Simulation summary

Formula  System  Method  Remark  Ti 2p3/2 BE shift from the substrate signal [eV]
clean (001) face of TiSi₂ in the C54 structure  surface Ti atom (bonded to H and 7 Si, and to C and Al of the adsorbate; 0.1 Å above the adsorbate-free surface's top heavy atom) beside intact adsorbed AlMe2Cl, 0.64 nm⁻² coverage  PBEsol ΔSCF on r2SCAN+rVV10 geometries  its lab check passed, but had no case like this; the thin slab distorts; the surface is metastable, as it has a lower form; at best metastable, as a reacted form is lower  0.65